According to r2SCAN, La<sub>2</sub>Ni<sub>2</sub>Ir (space group Cmce, No. 64) has a cell volume per atom of 19.8 A^3/atom.

At the r2SCAN level, the (20-23) surface plane of Ta<sub>2</sub>Co<sub>3</sub>Al (space group P6<sub>3</sub>/mmc, No. 194) shows a surface energy σ of 2.74 J/m².

According to HSE06, HfMo<sub>6</sub>S<sub>14</sub>Br<sub>6</sub>Cl<sub>6</sub> (space group R-3m, No. 166) has a calculated lowest direct bandgap of 2.84 eV.

At the r2SCAN+rVV10 level, Sc<sub>4</sub>GeTe<sub>3</sub> (space group Cmmm, No. 65) shows a heat of formation of -1.29 eV/atom.

At the r2SCAN level, Na<sub>2</sub>MnPt<sub>3</sub> (space group R-3m, No. 166) shows a crystal density of 10.72 g/cm^3, a formation energy ΔE<sub>cp</sub> relative to the most competing phases of 29 meV/atom, a cohesive energy of 4.20 eV/atom and a density of states at the Fermi level of 0.39 per eV per atom.

According to r2SCAN+rVV10, the (110) surface plane of ZnGa<sub>2</sub>SnN<sub>4</sub> (space group Pmn2<sub>1</sub>, No. 31) has a surface energy σ of 1.77 J/m².

According to r2SCAN+rVV10, Ca3SSeTe (space group P3m1) has a cell volume per atom of 26.7 A^3/atom.

At the r2SCAN level, the (0001) surface plane of quartz-type GeO<sub>2</sub> shows a surface energy σ of 0.84 J/m².

According to r2SCAN, against HSE06's band edges, a Li-on-Zn substitution in ordered ZnIn<sub>0.875</sub>Al<sub>0.125</sub>S<sub>2</sub>Cl (space group P2, No. 3) has a dopant acceptor level above the VBM of 1.14 eV and a trap depth of the deepest defect level, relative to the nearest band edge of 1.14 eV.

At the r2SCAN level, Ba7Al2Bi (space group Cmc21) shows a largest local moment of 0.28 μB, a saturation magnetisation μ_0M_s of 0.00 T and a FM stabilisation energy against the most favourable competing order of -8 meV per magnetic atom.

At the LDA level, ZnMnN<sub>2</sub> (space group P3m1, No. 156) (compare: mixture) shows a LDA equilibrium volume of 9.38 A^3/atom, a LDA formation energy of -0.240 eV/atom and a LDA max. site moment of 2.33 μB.

At the r2SCAN level, the (211) surface plane of AgInSiSe<sub>4</sub> (space group I-4, No. 82) shows a surface energy σ of 0.38 J/m².

At the r2SCAN level, interstitial H in β-WB shows a H binding energy (one added atom) of -1.76 eV, a volume change on inserting one H atom of 2.6 Å3 and a change in total magnetization of the cell upon insertion of one H atom of 0.00 μB.

According to a search for hops corrected in HSE06 (with a learned potential, which alone relaxed some or all structures), Al<sub>3</sub>VO<sub>6</sub> (space group R3, No. 146) (ion: Cu, by: interstitial, directions: 1) has a HSE06 migration barrier of interstitial Cu along the lowest-energy path of 2.43 eV.

According to r2SCAN+rVV10, BaGeN2 (space group Cmce) has a bulk modulus B<sub>0</sub> of 100 GPa.

According to HSE06, Ge<sub>2</sub>SiN<sub>4</sub> (space group Fd-3m, No. 227) has a calculated lowest direct bandgap of 3.00 eV and a calculated energy gap including spin-orbit interaction of 2.99 eV.

According to r2SCAN+rVV10, GaTaW<sub>8</sub>Se<sub>3</sub>S<sub>15</sub> (space group P3m1, No. 156) has a shear elastic modulus of 25 GPa and a Young's modulus of elasticity of 63 GPa.

At the r2SCAN level, Zr<sub>2</sub>InCSb (space group P3m1, No. 156) shows a cell volume per atom of 22.0 A^3/atom.

According to r2SCAN+rVV10, the (10-15) surface plane of Cs<sub>2</sub>Au (space group P6<sub>3</sub>/mmc, No. 194) has a WF of 1.98 eV.

According to r2SCAN, the (0001) surface of BaBeGeO4 (space group P31c) (remark: may be polar) has a surface energy σ of 1.08 J/m².

At the r2SCAN level, Hf4C3O (space group Pm-3m) (face: (5 1 1)) shows a ⟨γ⟩_Wulff of 1.70 J/m², a dominant facet family's share of the equilibrium crystal shape (ECS) area of 100 %, a Wulff shape flatness of 1, a particle elongation (Gibbs–Wulff construction) of 1, a particle sphericity from the Wulff construction of 0.81 and a formation energy ΔE<sub>f</sub> for a 5 nm crystallite of -1.308 eV/atom.

According to r2SCAN, the (10-1) surface of La4Cu2Te3 (space group C2/m) has a WF of 3.07 eV.

At the r2SCAN+D3 (on a learned potential's structures, which DFT didn't relax again where its forces were small, with any size correction from that potential's own relaxations) level, VSb2I2 (space group P-3m1) (ion: I, by: vacancy, directions: 1) shows an I vacancy migration barrier along the lowest-energy path of 1.25 eV.

At the r2SCAN level, Ni3Ge2 (space group P-6m2) shows a shear elastic modulus of 63 GPa and a Young's modulus of elasticity of 169 GPa.

According to HSE06, ordered Hf<sub>0.25</sub>Zr<sub>0.75</sub>O<sub>2</sub> (space group I-42m, No. 121) has a calculated lowest direct bandgap of 5.88 eV.

At the HSE06 level, sanbornite (BaSi<sub>2</sub>O<sub>5</sub>) shows a calculated lowest direct bandgap of 6.84 eV.

At the r2SCAN level, Ti4V2Ga2Ge4C3 (space group C2) shows a cell volume per atom of 13.8 A^3/atom.

At the HSE06 level, NiGeTeO<sub>6</sub> (space group P312, No. 149) shows a cell volume per atom of 10.6 A^3/atom.

At the r2SCAN level, hingganite YBeSiO<sub>4</sub>(OH) shows a heat of formation of -3.01 eV/atom.

According to r2SCAN, α-LiGaO<sub>2</sub> (space group R-3m, No. 166) has a crystal density of 5.13 g/cm^3, a formation energy ΔE<sub>cp</sub> relative to the most competing phases of 38 meV/atom and a cohesive energy of 4.70 eV/atom. Experimentally, LiGaO2 (orthorhombic, class 2mm, Pna21) has a density of 4.19 g/cm³.

According to PBEsol, TaZnGa<sub>2</sub> (space group Cmmm, No. 65) has a cell volume per atom of 15.4 A^3/atom.

At the r2SCAN level, Al<sub>3</sub>O<sub>4</sub>(OH) (space group P-1, No. 2) shows a shear elastic modulus of 130 GPa and a Young's modulus of elasticity of 320 GPa.